{"formula": "In6As5Sb", "sg": "#156", "xc": "r2SCAN+D3(BJ)", "computed band gap [eV]": 0.00}
{"formula": "NaLuTe2", "sg": "#156", "case": "P3m1 atomic arrangement with 38% mixed pairs", "xc": "PET-OMAD-S (machine-learned potential)", "formation energy [eV/atom]": -0.98}
{"formula": "Sc4Ag2PdAl", "sg": "R-3m", "xc": "SevenNet-0 (machine-learned potential)", "lowest optical phonon at the zone centre (negative if imaginary) [cm⁻¹]": 25.61}
{"formula": "RuZr5N5", "sg": "C2/m", "case": "+3% uniaxial strain along [100], other dimensions held", "xc": "r2SCAN", "mean distance to the nearest neighbour [Å]": 2.229, "shortest distance from Ru to its first shell of neighbours [Å]": 2.273, "longest distance from Ru to its first shell of neighbours [Å]": 2.352}
{"formula": "L12 LaPd3", "sg": "#221", "xc": "r2SCAN", "density of states within about 0.4 eV of the Fermi level [states/eV per atom]": 0.249}
{"formula": "InNbPt2", "sg": "#123", "xc": "SCAN+rVV10", "density of states within about 0.2 eV of the Fermi level [states/eV per atom]": 0.588}
{"formula": "Y3Co7Au2", "sg": "#166", "xc": "HSE06", "magnetic moment [μB/atom]": 1.00}
{"formula": "V2Cu", "sg": "Fmmm", "xc": "PBEsol", "remark": "without LO-TO splitting", "highest zone-center phonon [cm-1]": 301}